First-principles data

According to r²SCAN+rVV10, the reaction N-H* + Hf(NMe2)4 → N-Hf(NMe2)3* + HNMe2 (Hf(NMe2)4 = tetrakis(dimethylamido)hafnium) on aminated (001) facet of monoclinic HfO2 with bridge sites occupied by NH2 at 3.8 groups/nm² and OH at 3.8 groups/nm² (1.06 nm² supercell) (remark: the slab has a lower form) has a transition-state Bader charge of the reacting H atom of 0.47 e and a transition-state Bader charge of the reacting Hf atom of 2.50 e.
At the r²SCAN+rVV10 level, the reaction N-H* + HfCp(NMe2)3 → N-Hf(C5H5)(NMe2)2* + HNMe2 (HfCp(NMe2)3 = (cyclopentadienyl)tris(dimethylamido)hafnium) on amorphous Si3N4 with 4.3 NH2 and 4.3 NH per nm² (1.16 nm² cell) (remark: one patch of a glass that a learned potential made; the slab has a lower form) shows a transition-state Bader charge of the reacting H atom of 0.47 e and a transition-state Bader charge of the reacting Hf atom of 2.38 e.
According to r²SCAN+rVV10, the reaction O-H* + MoO2(acac)2 → O-MoO2(acac)* + Hacac (MoO2(acac)2 = bis(acetylacetonato)dioxomolybdenum) at a full inhibitor layer of acetylacetone (enol) (bound by Hacac + OH* → C5H7O2* + H2O; 3.6 per nm²) on amorphous Al2O3 surface bearing 7.2 OH groups per nm² (1.11 nm² supercell) (remark: one patch of a glass that a learned potential made; the slab has a lower form) has a transition-state Bader charge of the reacting H atom of 0.64 e and a transition-state Bader charge of the reacting Mo atom of 2.72 e.
At the r²SCAN+rVV10 level, the reaction O-H* + Ru(EtCp)2 → O-Ru(EtCp)* + EtCpH (Ru(EtCp)2 = bis(ethylcyclopentadienyl)ruthenium) at a full inhibitor layer of pyridine (bound by pyridine → pyridine*; 1.9 per nm²), less one molecule per cell, on model Ru native oxide: disordered RuO2 overlayer on Ru(0001), 3.8 OH per nm² (1.57 nm² supercell) (remark: one patch of a glass that a learned potential made) shows a transition-state Bader charge of the reacting H atom of 0.39 e, a transition-state Bader charge of the reacting Ru atom of 0.90 e and a transition-state Bader charge of the reacting C atom of -0.16 e.